First-principles data

With ωB97M-V/SMD//B3LYP-D4, we obtain for the third transition state (TS3) on the pathway in which OH⁻ attacks SiF3-OSi(OH)3 (a cluster representing SiO2) in water and cleaves its Si–O bond (6 further explicit waters, etchant at 1 mol/L, associative path; at this point: Si-O forms) a Si–O(leaving group) Wiberg bond index of 0.61, an intrinsic atomic orbital partial charge on the central silicon atom of 1.99 e, a q_IAO(leaving O) of -1.04 e and a Wiberg bond index (WBI) for the incipient Si–O bond of 0.06.
With ωB97M-V/SMD//B3LYP-D4, we obtain for the first transition state in the aqueous cleavage of the Si-O bond of SiF3-OGa(OH)2(H2O) (a cluster model of a silicate of Ga) by F⁻ (3 further explicit waters, etchant at 1 mol/L, associative path; at this point: Si-F forms) a Si–O(leaving group) Wiberg bond index of 0.88, an intrinsic atomic orbital partial charge on the central silicon atom of 2.07 e, a q_IAO(leaving O) of -1.02 e and a Wiberg bond index (WBI) for the incipient Si–F bond of 0.14.
Calculations on the first intermediate in the aqueous cleavage of the Si-O bond of SiF3-OSn(OH)3 (a cluster model of a silicate of Sn) by HF2⁻ (3 further explicit waters, etchant at 1 mol/L, associative path; at this point: adduct) with ωB97M-V/SMD//B3LYP-D4 yield a Si–O(leaving group) Wiberg bond index of 0.80, an intrinsic atomic orbital partial charge on the central silicon atom of 2.01 e and a q_IAO(leaving O) of -1.06 e.
With ωB97M-V/SMD//B3LYP-D4, we obtain for the third transition state in the aqueous cleavage of the Si-O bond of Si(C(CH3)3)(OH)2-OSiH3 (a cluster model of a low-k film or a silane's monolayer) by H3PO4 (3 further explicit waters, etchant at 1 mol/L, associative path; at this point: H transfer) a Si–O(leaving group) Wiberg bond index of 0.36, an intrinsic atomic orbital partial charge on the central silicon atom of 1.76 e and a q_IAO(leaving O) of -0.83 e.
With ωB97M-V/SMD//B3LYP-D4, we obtain for the first transition state in the aqueous cleavage of the Si-O bond of SiF3-OHf(OH)3 (a cluster model of a silicate of Hf) by HF2⁻ (3 further explicit waters, etchant at 1 mol/L, associative path; at this point: Si-F forms) a Si–O(leaving group) Wiberg bond index of 0.87, an intrinsic atomic orbital partial charge on the central silicon atom of 2.06 e, a q_IAO(leaving O) of -0.96 e and a Wiberg bond index (WBI) for the incipient Si–F bond of 0.15.
Calculations on the second intermediate formed when the Si–O bond of the SiO2 cluster model SiF3–OSi(OH)3 is cleaved by acid hydrolysis with H3O⁺ in water (2 further explicit waters, etchant at 1 mol/L, associative path; at this point: adduct) with ωB97M-V/SMD//B3LYP-D4 yield a Si–O(leaving group) Wiberg bond index of 0.60, an intrinsic atomic orbital partial charge on the central silicon atom of 1.98 e and a q_IAO(leaving O) of -1.04 e.
Calculations on the intermediate in the aqueous cleavage of the Si-O bond of Si(CH3)2-O in the ring Si(CH3)2O(SiH2O) (a cluster model of a low-k organosilicate) by HF2⁻ (3 further explicit waters, etchant at 1 mol/L, associative path; at this point: adduct) with ωB97M-V/SMD//B3LYP-D4 yield a Si–O(leaving group) Wiberg bond index of 0.63, an intrinsic atomic orbital partial charge on the central silicon atom of 1.68 e, a q_IAO(leaving O) of -1.00 e and a Wiberg bond order of the new Si–F bond of 0.42.
Calculations on the second intermediate in the aqueous cleavage of the Si-O bond of Si(C6H5)(OH)2-OSiH3 (a cluster model of a low-k film or a silane's monolayer) by H3PO4 (3 further explicit waters, etchant at 1 mol/L, associative path; at this point: adduct) with ωB97M-V/SMD//B3LYP-D4 yield a Si–O(leaving group) Wiberg bond index of 0.35, an intrinsic atomic orbital partial charge on the central silicon atom of 1.78 e and a q_IAO(leaving O) of -0.84 e.